| crystal | symmetry | case | functional | remark | Hf 4f BE shift vs. pristine crystal [eV] |
|---|---|---|---|---|---|
| monoclinic HfO2 | P21/c | S on O's site next to interstitial H, charge +1, on the O site with 3 Hf at 2.04 to 2.14 Å, atom: Hf with 6 O at 2.04 to 2.27 Å and 1 S at 2.57 Å, 2.6 Å from the defect | PBEsol ΔSCF on r²SCAN geometries | such values missed their lab check, which had only other elements; the frozen core may make Hf's shifts 10 to 20% too large | 0.15 |